Computed values

We ran r2SCAN meta-GGA on V6Au2CN in P4/mmm and found that its occupation n_3d per V atom is 3.8, its EF-referenced center of mass of the occupied V 3d partial DOS is -2.15 eV, its occupation n_5d per Au atom is 9.5, its EF-referenced center of mass of the occupied Au 5d partial DOS is -5.41 eV, its occupation n_2p per C atom is 3.4 and its EF-referenced center of mass of the occupied C 2p partial DOS is -4.41 eV. When Ca2MgGaN (calcium magnesium gallium nitride) in P4/mmm is calculated with r2SCAN meta-GGA, the hyperbolic bandwidth is 0.26 eV and the ⟨ε2^inter⟩ (800–2500 nm) is 16. We ran r2SCAN+rVV10 on CsAlThSe4 (cesium aluminum thorium selenide) in P2_1/m and found that its occupation n_4p per Se atom is 4.7 and its band center ε_4p − E_VBM of occupied Se states is -1.97 eV. When SmCrO4 (samarium chromium oxide) in I4_122 is calculated with r2SCAN+U, the mean atomic spin moment of chromium including its induced spin density is 1 Bohr magnetons. When MgSb (magnesium antimonide) in Pbca is calculated with r2SCAN+rVV10, the bulk modulus B is 42 GPa. When Tl2BeSiTe4 in I-42m is calculated with r2SCAN+rVV10, the energy above the ground-state hull is 10 meV per atom, the atomisation energy per atom is 3.23 eV per atom, the ρ is 6.79 g/cm3 and the formation energy with SOC is -0.264 eV per atom. We ran r2SCAN meta-GGA on Mg5PdAu6 intermetallic in Immm and found that its Fermi-level DOS including spin-orbit effects is 0.30 per eV per atom. We ran r2SCAN meta-GGA on Pa2MoSi2 in P4/mbm and found that its DOS at the Fermi level is 0.89 per eV per atom.